{"formula": "Ga2Mg2Sn", "sg": "P4/mbm, tetragonal", "xc": "r2SCAN meta-GGA", "plasma frequency [eV]": 7.89, "rms Fermi velocity [×10⁵ m/s]": 11.9, "resistivity times mean free path [×10⁻¹⁶ Ω m²]": 9.86, "lowest plasma frequency [eV]": 7.46, "highest plasma frequency [eV]": 8.69, "resistivity times mean free path along best axis [×10⁻¹⁶ Ω m²]": 8.57}
{"formula": "Al4Au3CuLa2", "sg": "P-4m2, tetragonal", "xc": "r2SCAN meta-GGA", "plasma frequency [eV]": 4.67, "rms Fermi velocity [×10⁵ m/s]": 5.51, "resistivity times mean free path [×10⁻¹⁶ Ω m²]": 13.4, "lowest plasma frequency [eV]": 3.46, "highest plasma frequency [eV]": 5.17, "resistivity times mean free path along best axis [×10⁻¹⁶ Ω m²]": 11.1}
{"formula": "FePd2Pt", "sg": "P4/mmm, tetragonal", "xc": "r2SCAN meta-GGA", "plasma frequency [eV]": 5.66, "rms Fermi velocity [×10⁵ m/s]": 5.30, "resistivity times mean free path [×10⁻¹⁶ Ω m²]": 10.5, "lowest plasma frequency [eV]": 5.54, "highest plasma frequency [eV]": 5.90, "resistivity times mean free path along best axis [×10⁻¹⁶ Ω m²]": 10.1}
{"formula": "Cu9NdSn4", "sg": "I4/mcm, tetragonal", "xc": "r2SCAN meta-GGA", "plasma frequency [eV]": 2.69, "rms Fermi velocity [×10⁵ m/s]": 4.58, "resistivity times mean free path [×10⁻¹⁶ Ω m²]": 34.9, "lowest plasma frequency [eV]": 2.58, "highest plasma frequency [eV]": 2.89, "resistivity times mean free path along best axis [×10⁻¹⁶ Ω m²]": 29.8}
{"formula": "PTiY", "sg": "P4/nmm, tetragonal", "xc": "r2SCAN meta-GGA", "plasma frequency [eV]": 3.42, "rms Fermi velocity [×10⁵ m/s]": 4.04, "resistivity times mean free path [×10⁻¹⁶ Ω m²]": 17.8, "lowest plasma frequency [eV]": 2.21, "highest plasma frequency [eV]": 3.88, "resistivity times mean free path along best axis [×10⁻¹⁶ Ω m²]": 13.6}
{"formula": "Mn5Co3", "sg": "Cmmm", "xc": "r2SCAN meta-GGA", "plasma frequency [eV]": 2.54, "rms Fermi velocity [×10⁵ m/s]": 3.50, "resistivity times mean free path [×10⁻¹⁶ Ω m²]": 28.8, "lowest plasma frequency [eV]": 2.41, "highest plasma frequency [eV]": 2.73, "resistivity times mean free path along best axis [×10⁻¹⁶ Ω m²]": 26.1}
{"formula": "Ir5Rh7", "sg": "Cmmm, orthorhombic", "xc": "r2SCAN meta-GGA", "plasma frequency [eV]": 8.02, "rms Fermi velocity [×10⁵ m/s]": 5.57, "resistivity times mean free path [×10⁻¹⁶ Ω m²]": 4.52, "lowest plasma frequency [eV]": 7.80, "highest plasma frequency [eV]": 8.20, "resistivity times mean free path along best axis [×10⁻¹⁶ Ω m²]": 4.35}
{"formula": "Sn12Sr3Y", "sg": "P4/mmm, tetragonal", "xc": "r2SCAN meta-GGA", "plasma frequency [eV]": 4.85, "rms Fermi velocity [×10⁵ m/s]": 7.71, "resistivity times mean free path [×10⁻¹⁶ Ω m²]": 17.8, "lowest plasma frequency [eV]": 4.72, "highest plasma frequency [eV]": 4.91, "resistivity times mean free path along best axis [×10⁻¹⁶ Ω m²]": 17.4}
{"formula": "Ca2InPt", "sg": "P4/mmm, tetragonal", "xc": "r2SCAN meta-GGA", "plasma frequency [eV]": 5.79, "rms Fermi velocity [×10⁵ m/s]": 8.30, "resistivity times mean free path [×10⁻¹⁶ Ω m²]": 12.7, "lowest plasma frequency [eV]": 5.62, "highest plasma frequency [eV]": 6.12, "resistivity times mean free path along best axis [×10⁻¹⁶ Ω m²]": 10.3}
{"formula": "EuPt4B", "sg": "P6/mmm", "xc": "r2SCAN meta-GGA", "plasma frequency [eV]": 3.51, "rms Fermi velocity [×10⁵ m/s]": 2.65, "resistivity times mean free path [×10⁻¹⁶ Ω m²]": 15.1, "lowest plasma frequency [eV]": 3.00, "highest plasma frequency [eV]": 4.37, "resistivity times mean free path along best axis [×10⁻¹⁶ Ω m²]": 11.4}
{"formula": "CuRh3Sb4Sr2", "sg": "P-4m2, tetragonal", "xc": "r2SCAN meta-GGA", "plasma frequency [eV]": 4.36, "rms Fermi velocity [×10⁵ m/s]": 5.82, "resistivity times mean free path [×10⁻¹⁶ Ω m²]": 15.6, "lowest plasma frequency [eV]": 3.11, "highest plasma frequency [eV]": 4.87, "resistivity times mean free path along best axis [×10⁻¹⁶ Ω m²]": 12.5}
{"formula": "CuSi3Sr2", "sg": "Fmmm, orthorhombic", "xc": "r2SCAN meta-GGA", "plasma frequency [eV]": 1.68, "rms Fermi velocity [×10⁵ m/s]": 4.46, "resistivity times mean free path [×10⁻¹⁶ Ω m²]": 78.7, "lowest plasma frequency [eV]": 1.24, "highest plasma frequency [eV]": 1.94, "resistivity times mean free path along best axis [×10⁻¹⁶ Ω m²]": 61.0}
{"formula": "La12Si5Bi", "sg": "Immm", "xc": "r2SCAN meta-GGA", "plasma frequency [eV]": 1.43, "rms Fermi velocity [×10⁵ m/s]": 1.94, "resistivity times mean free path [×10⁻¹⁶ Ω m²]": 50.3, "lowest plasma frequency [eV]": 1.32, "highest plasma frequency [eV]": 1.59, "resistivity times mean free path along best axis [×10⁻¹⁶ Ω m²]": 43.3}
{"formula": "In2Mg8Ni", "sg": "Immm, orthorhombic", "xc": "r2SCAN meta-GGA", "plasma frequency [eV]": 5.34, "rms Fermi velocity [×10⁵ m/s]": 8.05, "resistivity times mean free path [×10⁻¹⁶ Ω m²]": 14.9, "lowest plasma frequency [eV]": 5.20, "highest plasma frequency [eV]": 5.45, "resistivity times mean free path along best axis [×10⁻¹⁶ Ω m²]": 14.4}
{"formula": "Mo2Te6V", "sg": "C2/m, monoclinic", "xc": "r2SCAN+rVV10", "plasma frequency [eV]": 1.55, "rms Fermi velocity [×10⁵ m/s]": 2.53, "resistivity times mean free path [×10⁻¹⁶ Ω m²]": 58.2, "lowest plasma frequency [eV]": 0.73, "highest plasma frequency [eV]": 2.24, "resistivity times mean free path along best axis [×10⁻¹⁶ Ω m²]": 29.1}
{"formula": "CNb2P", "sg": "P63/mmc, hexagonal", "xc": "r2SCAN meta-GGA", "plasma frequency [eV]": 5.18, "rms Fermi velocity [×10⁵ m/s]": 6.42, "resistivity times mean free path [×10⁻¹⁶ Ω m²]": 12.4, "lowest plasma frequency [eV]": 4.96, "highest plasma frequency [eV]": 5.61, "resistivity times mean free path along best axis [×10⁻¹⁶ Ω m²]": 11.4}
{"formula": "LaPt2GeSi", "sg": "P4/nmm", "xc": "r2SCAN meta-GGA", "plasma frequency [eV]": 4.59, "rms Fermi velocity [×10⁵ m/s]": 5.44, "resistivity times mean free path [×10⁻¹⁶ Ω m²]": 13.5, "lowest plasma frequency [eV]": 1.79, "highest plasma frequency [eV]": 5.48, "resistivity times mean free path along best axis [×10⁻¹⁶ Ω m²]": 9.57}
{"formula": "Ga2La5Sb", "sg": "I4/mcm, tetragonal", "xc": "r2SCAN meta-GGA", "plasma frequency [eV]": 1.68, "rms Fermi velocity [×10⁵ m/s]": 2.09, "resistivity times mean free path [×10⁻¹⁶ Ω m²]": 39.6, "lowest plasma frequency [eV]": 1.56, "highest plasma frequency [eV]": 1.91, "resistivity times mean free path along best axis [×10⁻¹⁶ Ω m²]": 32.0}
{"formula": "AuGe2LaNi", "sg": "I-4m2, tetragonal", "xc": "r2SCAN meta-GGA", "plasma frequency [eV]": 4.89, "rms Fermi velocity [×10⁵ m/s]": 6.42, "resistivity times mean free path [×10⁻¹⁶ Ω m²]": 13.6, "lowest plasma frequency [eV]": 4.28, "highest plasma frequency [eV]": 5.91, "resistivity times mean free path along best axis [×10⁻¹⁶ Ω m²]": 9.77}
{"formula": "AgCa4Ir", "sg": "C2/c, monoclinic", "xc": "r2SCAN meta-GGA", "plasma frequency [eV]": 2.83, "rms Fermi velocity [×10⁵ m/s]": 4.07, "resistivity times mean free path [×10⁻¹⁶ Ω m²]": 26.5, "lowest plasma frequency [eV]": 2.52, "highest plasma frequency [eV]": 3.33, "resistivity times mean free path along best axis [×10⁻¹⁶ Ω m²]": 19.4}
{"formula": "Hf6Zn6O", "sg": "Fd-3m", "xc": "r2SCAN meta-GGA", "plasma frequency [eV]": 2.08, "rms Fermi velocity [×10⁵ m/s]": 1.79, "resistivity times mean free path [×10⁻¹⁶ Ω m²]": 22.6}
{"formula": "Au14NiSn", "sg": "Amm2, orthorhombic", "xc": "r2SCAN meta-GGA", "plasma frequency [eV]": 5.19, "rms Fermi velocity [×10⁵ m/s]": 7.08, "resistivity times mean free path [×10⁻¹⁶ Ω m²]": 14.1, "lowest plasma frequency [eV]": 5.07, "highest plasma frequency [eV]": 5.31, "resistivity times mean free path along best axis [×10⁻¹⁶ Ω m²]": 13.9}
{"formula": "AgCa4Rh2", "sg": "I4/mmm, tetragonal", "xc": "r2SCAN meta-GGA", "plasma frequency [eV]": 4.24, "rms Fermi velocity [×10⁵ m/s]": 6.01, "resistivity times mean free path [×10⁻¹⁶ Ω m²]": 17.6, "lowest plasma frequency [eV]": 3.93, "highest plasma frequency [eV]": 4.80, "resistivity times mean free path along best axis [×10⁻¹⁶ Ω m²]": 14.1}
{"formula": "ordered Hf0.5Zr1.5N", "sg": "P-3m1, trigonal", "xc": "r2SCAN meta-GGA", "plasma frequency [eV]": 3.05, "rms Fermi velocity [×10⁵ m/s]": 2.88, "resistivity times mean free path [×10⁻¹⁶ Ω m²]": 16.9, "lowest plasma frequency [eV]": 2.98, "highest plasma frequency [eV]": 3.20, "resistivity times mean free path along best axis [×10⁻¹⁶ Ω m²]": 14.7}